DFT results

Na₃GaSiO₅ [Pna2₁], gap: HSE06, wavelength: 589, thickness: 500 by r²SCAN with independent particles and HSE06's gap, at 589 nm → refractive index at 589 nm, if that lies below the direct gap 1.60, birefringence at 589 nm, if that lies below the direct gap 0.017
WPtAg [I4mm] by r2SCAN meta-GGA → energy of formation -0.10 eV per atom
Sn₅Te₆ [P1̄], hydrogen interstitial (Hᵢ) by r2SCAN meta-GGA → binding energy of one added H atom -0.38 eV, volume that one added H atom takes up 42.5 Å³, change of the cell's net moment with one H atom added 0.00 μB
Ba3Ge4 [P42/mnm] by GGA-PBEsol → bulk modulus 40 GPa